Calculated properties

crystal & space group & theory & remark & e$_{31}$ [C/m2] & e$_{32}$ [C/m2] & e$_{33}$ [C/m2] & e$_{35}$ [C/m2] \\
\hline
indium metaphosphate & Cc, no. 9 & DFT-r2SCAN & signs depend on the cell's orientation & 0.05 & -0.11 & 0.17 & 0.12 \\